## amorphous form of InGaZnO<sub>4</sub>, Zn atom (bonded to 4 O at 1.93 to 1.96 Å), undefected host, quenched structure no. 5
HSE06 on r2SCAN geometries results
remark: such values missed their lab check; a learned potential made the glass
zinc-67 quadrupolar coupling C_Q: -14.1 MHz